{"formula": "bare Mo(110)", "case": "surface Mo atom (bonded to 10 Mo, and to O and Mo of the adsorbate; level with the adsorbate-free surface's top heavy atom; one of 2 alike) beside reacted MoO2Cl2 (split into ClMo (on Mo), 2 × O (on Mo) and Cl (on Mo)), coverage 0.89 per nm²", "xc": "r2SCAN ΔSCF on r2SCAN+rVV10 geometries", "remark": "its lab check passed, but had no case like this; other products may be lower", "core-level Mo 3d5/2 binding energy (from the Fermi level, calibrated to one measured line) [eV]": 227.65, "core-level Mo 3d5/2 binding-energy shift (relative to the substrate's own line) [eV]": -0.25, "initial-state part of the Mo 3d5/2 shift (relative to the substrate's own line) [eV]": -0.27, "final-state (screening) part of the Mo 3d5/2 shift (relative to the substrate's own line) [eV]": 0.02}